formula, space group, functional, result
Bi₃TeBr₇, P3m1, r2SCAN+rVV10, distance between the nearest bismuth and bromine atoms 2.89 Å; distance between the nearest bismuth and tellurium atoms 3.01 Å
SrAu₂Sn₂, I4/mmm, r2SCAN meta-GGA, distance between the nearest gold and tin atoms 2.75 Å; distance between the nearest strontium and gold atoms 3.66 Å
ZrNi₂In₅, I4/mmm, r2SCAN meta-GGA, distance between the nearest nickel and indium atoms 2.62 Å; distance between the nearest zirconium and indium atoms 3.07 Å
RbLa₂Ti₂NbO₁₀, P4mm, r2SCAN meta-GGA, distance between the nearest titanium and oxygen atoms 1.68 Å; distance between the nearest niobium and oxygen atoms 1.75 Å; distance between the nearest lanthanum and oxygen atoms 2.45 Å; distance between the nearest rubidium and oxygen atoms 3.01 Å
Rb₃Bi₂USe₆, C2/m, r2SCAN+rVV10, distance between the nearest bismuth and selenium atoms 2.97 Å; distance between the nearest uranium and selenium atoms 2.97 Å; distance between the nearest rubidium and selenium atoms 3.41 Å
NdMg2, Fd-3m, r2SCAN meta-GGA, nearest-neighbour spacing d(Mg–Mg) 3.07 Å; distance between the nearest neodymium and magnesium atoms 3.60 Å
La2MgCo9, R3m, r2SCAN meta-GGA, nearest-neighbour spacing d(Co–Co) 2.36 Å; distance between the nearest magnesium and cobalt atoms 2.94 Å; distance between the nearest lanthanum and cobalt atoms 2.96 Å
Rb₂K₄Co₂O₅, P4₂/mnm, r2SCAN+U, distance between the nearest cobalt and oxygen atoms 1.82 Å; distance between the nearest potassium and oxygen atoms 2.60 Å; distance between the nearest rubidium and oxygen atoms 2.97 Å
C₁₄H₁₀HgN₆S₂, C2/c, r2SCAN+rVV10, distance between the nearest carbon and hydrogen atoms 1.08 Å; distance between the nearest carbon and nitrogen atoms 1.17 Å; nearest-neighbour spacing d(C–C) 1.38 Å; distance between the nearest carbon and sulfur atoms 1.66 Å; distance between the nearest mercury and sulfur atoms 2.45 Å
TlCuZrSe3, Cmcm, r2SCAN meta-GGA, distance between the nearest copper and selenium atoms 2.41 Å; distance between the nearest zirconium and selenium atoms 2.72 Å; distance between the nearest thallium and selenium atoms 3.31 Å
TaRuAs, P-6m2, r2SCAN meta-GGA, distance between the nearest ruthenium and arsenic atoms 2.45 Å; distance between the nearest tantalum and ruthenium atoms 2.85 Å
BaSrMgCl₆, P-31c, r2SCAN+rVV10, distance between the nearest magnesium and chlorine atoms 2.52 Å; distance between the nearest strontium and chlorine atoms 2.87 Å; distance between the nearest barium and chlorine atoms 3.07 Å